Computed values

Formula & Symmetry & Case & Method & Remark & Result \\
\hline
magnesium monoxide (MgO) & Fm-3m & complex formed by titanium at the magnesium position and boron at the magnesium position, lowest-energy configuration for each charge state & hybrid DFT (HSE06) & the supercell may bias an open shell's anisotropy; not checked against measurements & transition level above the valence band top at a hydrostatic volume change of -1.5% (+2/+1) 4.912 eV; transition level above the valence band top at a hydrostatic volume change of +1.5% (+2/+1) 4.872 eV; transition level above the valence band top at -2% biaxial strain in the (001) plane in the most favourable orientation (+2/+1) 4.907 eV; transition level above the valence band top at +2% biaxial strain in the (001) plane in the most favourable orientation (+2/+1) 4.868 eV; transition level above the valence band top at -1% strain under uniaxial stress along [110] in the most favourable orientation (+2/+1) 4.863 eV; transition level above the valence band top at +1% strain under uniaxial stress along [110] in the most favourable orientation (+2/+1) 4.843 eV \\
Rh(100): cyclo[C(CH2O)CHCHCHCH]* → cyclo[C(CH2)CHCHCHCH]* + O* & - & - & harmonic transition-state theory on rev-vdW-DF2 & this method missed its lab check on barriers & log10 of the forward rate constant in s⁻¹ (200 °C) 3.8; log10 of the forward rate constant in s⁻¹ (300 °C) 5.5; log10 of the forward rate constant in s⁻¹ (400 °C) 6.7; log10 of the backward rate constant in s⁻¹ (300 °C, per site at unit coverages) 1.4 \\
substitutional Ga on the Si site near the interface of SiO2 on the polar faces of Al0.25Ga0.75N & - & 1.2 Å into the amorphous SiO2 from interface 2, the N face, (000-1), of Al0.25Ga0.75N against SiO2, at a site bonded to 1 N + 3 O, Fermi level at the VBM of Al0.25Ga0.75N, against α-Ga and Si & DFT (r2SCAN) & one site in one model; includes a wider rearrangement of the stack; not checked against measurements & formation energy (charge +1) 2.63 eV \\
MoN(PF3)2* dissociation to MoN(PF3)* + PF3* on β-Mo2N(001) (Mo/N termination) & - & - & harmonic transition-state theory on rev-vdW-DF2 & this method missed its lab check on barriers; the barrier may be too low, as DFT didn't follow the whole path; an earlier saddle may be higher & log10 of the forward rate constant in s⁻¹ (200 °C) 3.7; log10 of the forward rate constant in s⁻¹ (300 °C) 5.3; log10 of the forward rate constant in s⁻¹ (400 °C) 6.4 \\
amorphous In-Ga-Zn-O (In:Ga:Zn = 4:2:3) & - & Ga atom (bonded to 4 O; 3.04 Å from the defect) at an O vacancy with one H 2.2 Å away (charge -1; as H on metal; the missing O was bonded to 1 In, 1 Ga and 2 Zn; the metals nearest to the vacant site are Zn at 1.4 Å, Ga at 1.5 Å, Zn at 2.0 Å, In at 2.4 Å and Zn at 3.4 Å) & LAK on r²SCAN geometries & such values missed their lab check; a learned potential made the glass; it may ionize in a larger cell; metals trap two of the electrons, and in HSE06 such forms are almost never as stable as charge +1 & quadrupole coupling C_Q of ⁷¹Ga -16.6 MHz \\
α-quartz SiO2(10-10) with 7.6 vicinal silanols per nm² & - & ordered monolayer of the silanetriol C10H7F17O3Si (O-H* + R-Si(OH)3 → O-Si(OH)2R* + H2O, R = 1H,1H,2H,2H-perfluorodecyl), coverage 2.55 molecules nm⁻², 2 per surface cell & rev-vdW-DF2 & the silanes aren't cross-linked & number of gauche bonds in the tails 0 per cell; mean number of bonds to the surface 1 per molecule; mean bond length from the molecule's Si to the surface's O 1.68 Å \\
amorphous In-Ga-Zn-O (In:Ga:Zn = 2:1:2) & - & O atom (bonded to 1 In and 3 Zn; 3.34 Å from the defect) at an O vacancy holding one H (charge -1; as H on metal; the missing O was bonded to 1 Ga and 3 Zn; nearest metals Zn at 1.7 Å, Ga at 2.1 Å, Zn at 2.5 Å, Zn at 2.8 Å and In at 2.8 Å) & DFT (r2SCAN) & such values missed their lab check; a learned potential made the glass; it may ionize in a larger cell; metals trap two of the electrons, and in HSE06 such forms are almost never as stable as charge +1 & quadrupole coupling C_Q of ¹⁷O -2.64 MHz; field-gradient asymmetry η 0.55 \\
CuCl in its bulk form & F-43m & etch reaction CuCl(s) + Hhfac(g) → Cu(hfac)(g) + HCl(g) & ωB97M-V//r²SCAN+rVV10 & only r2SCAN+rVV10 has a lab check's verdict & overall reaction energy per atom removed 2.39 eV \\
glassy Al3O3N & - & reaction Al-N + H2 → Al-H + H-N of one molecule with one Al-N bond, on average for 3 bonds taken as representative & rev-vdW-DF2 on r²SCAN+rVV10 geometries & the same calculation in r2SCAN+rVV10 missed its lab check on reaction energies; a learned potential made the glass; the search is unsure in glasses with a metal; at some sites the attacked bond doesn't fully break & reaction energy (from the free gas and the empty glass, negative if favourable) 1.91 eV \\
the gas-phase ion-pair formation e⁻ + SeMe(SMe) → SeMe⁻ + SMe⁺ (rearranged) + e⁻ & - & - & ωB97M-V//ωB97X-D3(BJ) & not checked against measurements & thermochemical threshold energy at 0 K 8.54 eV \\
amorphous indium-zinc oxide (1:5 In:Zn) & - & Zn atom (bonded to 4 O; 2.71 Å from the defect) at interstitial H (charge -1; as a hydroxyl; nearest metals Zn at 2.5 Å, Zn at 2.6 Å, Zn at 2.6 Å, Zn at 2.7 Å and In at 2.7 Å) & DFT (r2SCAN) & such values missed their lab check; a learned potential made the glass; it may ionize in a larger cell; metals trap two of the electrons, and in HSE06 such forms are almost never as stable as charge +1; includes a lasting rearrangement of the glass & quadrupole coupling C_Q of ⁶⁷Zn 13.8 MHz; field-gradient asymmetry η 0.47 \\
perovskite BaZrO3 with 2 substitutional La_Ba and 1 V_Ba in 8 formula units & - & lowest-energy config. found, stress = 0, SG Pm, pseudocubic a ≤ b ≤ c, single domain, 0 K, const. strain & DFT (LDA) & not checked against measurements; the cell is polar, so this may be a frozen ferroelectric's response & permittivity between fields of ±1 MV/cm (along a) 52.4; polarization induced by 1 MV/cm (along a, in the stiffer sense) 4.16 μC/cm²; energy density stored at 1 MV/cm (along a, in the stiffer sense) 2.04 J/cm³; polarization induced by 1 MV/cm (along a, in the softer sense) 4.93 μC/cm²; energy density stored at 1 MV/cm (along a, in the softer sense) 2.55 J/cm³ \\
bare, unpassivated (10-10) GaN & - & Cl atom (in Cl4Si2; bonded to Si; one of 2 alike) of reacted Si2Cl6 (split into Cl4Si2 (on Ga and N) and 2 × Cl (on Ga)), adsorbate coverage of 1.01 per nm² & r²SCAN ΔSCF on r²SCAN+rVV10 geometries & not checked against measurements; other products may be lower & core-level Cl 2p3/2 binding-energy shift (relative to Cl bonded to Si in gaseous Si2Cl6) -1.44 eV; initial-state part of the Cl 2p3/2 shift (relative to Cl bonded to Si in gaseous Si2Cl6) -0.15 eV; final-state (screening) part of the Cl 2p3/2 shift (relative to Cl bonded to Si in gaseous Si2Cl6) -1.29 eV \\
GaP (F-43m) with S on 6.25% of the P sites (1.5×10²¹ cm⁻³) & - & periodic array of neutral dopants, at the undoped r2SCAN lattice, site symmetry -43m & DFT (r2SCAN) & not checked against measurements & mean nearest-neighbor distance of S 2.445 Å; displacement of S from the lattice site 0.00 Å; mean nearest-neighbor distance of the replaced atom in the undoped host 2.361 Å \\
CdS & F-43m & in tension along [111], other stresses relaxed & RPBE & - & true tensile stress (at 1% tensile strain) 0.64 GPa; true tensile stress (at 2.5% tensile strain) 1.62 GPa; true tensile stress (at 5% tensile strain) 3.23 GPa; true tensile stress (at 7.5% tensile strain) 4.74 GPa; true tensile stress (at 10% tensile strain) 6.00 GPa; true tensile stress (at 12.5% tensile strain) 6.66 GPa \\
aqueous conversion of [Sr(H3SiO4)(OH)(H2O)6] (distorted dodecahedral, singlet, ligand bound by 1 OH, protonated at O ×2 and coordinated O) to [Sr(H3SiO4)(OH)(H2O)5] (pentagonal bipyramidal, singlet, ligand bound by 1 O, protonated at O ×3) & - & balanced by liquid water; ligand, in any protonation state: silicate & PBE0-D3(BJ)/SMD//B3LYP-D4 with no outer waters & not checked against measurements & standard Gibbs energy change at 25 °C -4.8 kJ/mol \\
hafnium(IV) oxide (HfO2) & Pca2_1 & complex formed by an interstitial hydrogen atom and silicon at the hafnium position, charge 0, spin 1/2, about C1 symmetry, nucleus: O with 1 Si at 1.66 Å and 2 Hf at 2.10 to 2.26 Å, 1.66 Å from the atom with the most spin & hybrid DFT (HSE06) & this charge is never the stable one; the electron may be partly the host's own; the sign means little, as η is near 1 & quadrupole coupling eQVzz/h of ¹⁷O -3.47 MHz; field-gradient asymmetry η 0.95 \\
Ge monomer on bare InAs(110) & - & - & DFT-PBEsol & not checked against measurements & adsorption energy from the free atom (negative if bound) -2.916 eV \\
the reaction SiH2I2* → SiH2I* + I* on Co/Si-terminated CoSi(100) precovered with 1.9 (Cp) per nm² & - & 1.56 nm² cell & harmonic transition-state theory on RPBE//rev-vdW-DF2 & it may split as it lands; the barrier may be too high, as the path starts above the reactants' lowest state & log10 of the forward rate constant in s⁻¹ (200 °C) 6.5; log10 of the forward rate constant in s⁻¹ (300 °C) 7.5; log10 of the forward rate constant in s⁻¹ (400 °C) 8.3 \\
parallel bilayer of CdI2-type ZnBr2 on ZrS2 midway between AbC AbC and AbC BcA stacking & - & stacking order: bottom → top, anions: uppercase, in-plane lattices: strained to match & rev-vdW-DF2 & not checked against measurements & electrostatic potential step (vacuum above minus below) 94.1 mV \\
aqueous Ge-O scission with H3PO4 as the etching species (Ge(SiH3)3-OH cluster for SiGe) & - & reactants plus 3 explicit H2O, etchant conc. 1 M, direct non-adduct route & ωB97M-V/C-PCM//B3LYP-D4 & this method missed its lab check & Gibbs energy barrier at 25 °C (largest rise from the reactants or any minimum reached first) 58.5 kJ/mol; log10 of the Eyring rate per bond in s⁻¹ (25 °C, 1 mol/L of etchant) 2.6 \\
hydroxylated (0001) surface of hexagonal La2O3 with 10.0 OH groups per nm² & - & O atom (in C6H17N2OZr; bonded to H and Zr, and to La of the surface; accepting an H bond from O) of the adsorbed product of the step O-Zr(NEtMe)3* + H2O → O-Zr(NEtMe)2(OH)* + HNEtMe (earlier: Zr(NEtMe)4 binds at O-H and loses NEtMe as HNEtMe), adsorbate coverage of 0.83 per nm² & HSE06 ΔSCF on r²SCAN+rVV10 geometries & its lab check passed, but had no case like this; one of several forms of this termination; the surface is metastable, as it has a lower form; the product may have lower forms; a little less sure, as it converged slowly & core-level O 1s binding energy (from the vacuum level of the adsorbate-free surface, calibrated to one measured line) 535.03 eV \\
Nb_Hf-doped HfS2 (P-3m1) at 11.1% site fraction, 1.7×10²¹ Nb/cm³ & - & layered crystal in bulk form, neutral dopant superlattice, r2SCAN+rVV10 cell parameters of the undoped host, SOC excluded & TASK on r²SCAN+rVV10 geometries & not checked against measurements; its carriers are neither clearly free nor bound & mean energy of the minority-spin Nb d level in the conduction band (above the valence band edge) 2.19 eV; bottom of the minority-spin Nb d level in the conduction band (above the valence band edge) 1.80 eV; top of the minority-spin Nb d level in the conduction band (above the valence band edge) 2.82 eV; filling of the minority-spin Nb d level in the conduction band 0.0 %; share on Nb of the minority-spin Nb d level in the conduction band 45 % \\
O-vacancy complex with 2 N in place of 2 neighboring O, near the interface between amorphous Al2O3 and the amorphous InGaZnO4 beneath it & - & at a depth of 2.4 Å in amorphous InGaZnO4 from interface 1 & hybrid DFT (HSE06) & one site in one model; involves a charge at which two N have bonded as N2 or its anion & net spin moment (charge state +6) 0.00 μB \\